DFT results

TiZn (P4/mmm) was studied in r²SCAN+rVV10, where its modulus of rigidity equals 70 GPa and its Young's modulus E equals 176 GPa.

Pd4BiSb12 (P21) was studied in r2SCAN meta-GGA, where its modulus of rigidity equals 25 GPa and its Young's modulus E equals 62 GPa.

trigonal Cu2LuGdGe2 (P3m1, trigonal) was studied in r2SCAN meta-GGA, where its modulus of rigidity equals 60 GPa and its Young's modulus E equals 148 GPa.

tetragonal Ir2GdSi2 (I4/mmm, tetragonal) was studied in r2SCAN meta-GGA, where its modulus of rigidity equals 117 GPa and its Young's modulus E equals 289 GPa.

Within r²SCAN+rVV10, tetragonal ZrThSb (P4/nmm, tetragonal) is found to have a modulus of rigidity of 40 GPa and a Young's modulus E of 107 GPa.

Within DFT (PBE), trigonal gadolinium dioxymonocyanamide (P-3m1, trigonal) is found to have a modulus of rigidity of 30.4 GPa and a Young's modulus E of 84 GPa.

Within r2SCAN meta-GGA, U2Mo (Fmmm) is found to have a modulus of rigidity of 55.8 GPa and a Young's modulus E of 152 GPa.

ScAuBe (P63/mmc) (no spin) was studied in r2SCAN meta-GGA, where its modulus of rigidity equals 49 GPa and its Young's modulus E equals 128 GPa.

tetragonal Al2Ta3 (P4/mbm, tetragonal) was studied in r2SCAN meta-GGA, where its modulus of rigidity equals 120 GPa and its Young's modulus E equals 296 GPa.

Within r2SCAN meta-GGA, tetragonal sodium perchlorate (I-42m, tetragonal) is found to have a modulus of rigidity of 13.2 GPa and a Young's modulus E of 34 GPa.

xenotime YPO4 (I41/amd) was studied in r2SCAN meta-GGA, where its modulus of rigidity equals 65 GPa and its Young's modulus E equals 171 GPa.

Within r2SCAN meta-GGA, HfOsP (P-62m) is found to have a modulus of rigidity of 76 GPa and a Young's modulus E of 207 GPa.

Within r2SCAN meta-GGA, orthorhombic TiZnMgO4 (Imma, orthorhombic) is found to have a modulus of rigidity of 81 GPa and a Young's modulus E of 209 GPa.

Within r2SCAN meta-GGA, EuGa2 (Immm) is found to have a modulus of rigidity of 30 GPa and a Young's modulus E of 75 GPa.

Within r2SCAN meta-GGA, hexagonal Pd3Rh3SbAs2 (P-62m, hexagonal) is found to have a modulus of rigidity of 35 GPa and a Young's modulus E of 99 GPa.

orthorhombic MoNbAgO6 (Pnma, orthorhombic) was studied in r²SCAN+rVV10, where its modulus of rigidity equals 23.6 GPa and its Young's modulus E equals 61.8 GPa.

Within DFT (PBE), orthorhombic NbZrP (Pnma, orthorhombic) is found to have a modulus of rigidity of 100.2 GPa and a Young's modulus E of 252 GPa.

Within r2SCAN meta-GGA, monoclinic Cu4PbSrO4 (C2, monoclinic) (spin-paired calculation) is found to have a modulus of rigidity of 12 GPa and a Young's modulus E of 34 GPa.

PrBe2Si2 (I4/mmm) was studied in DFT (PBE), where its modulus of rigidity equals 33 GPa and its Young's modulus E equals 88 GPa.

L21 AlZrCo2 was studied in r2SCAN meta-GGA, where its modulus of rigidity equals 98 GPa and its Young's modulus E equals 242 GPa.

rhombohedral Be2Co7Hf3 (R-3m, rhombohedral) was studied in DFT (PBE), where its modulus of rigidity equals 86 GPa and its Young's modulus E equals 222 GPa.

orthorhombic CuAgK2O4 (Amm2, orthorhombic) was studied in r²SCAN+rVV10, where its modulus of rigidity equals 17.7 GPa and its Young's modulus E equals 46.3 GPa.

monoclinic Be3Mg5B12 (P2/m, monoclinic) was studied in DFT (PBE), where its modulus of rigidity equals 115 GPa and its Young's modulus E equals 273 GPa.

Within DFT (PBE), CeNi2Al5 (Immm) is found to have a modulus of rigidity of 61.1 GPa and a Young's modulus E of 151 GPa.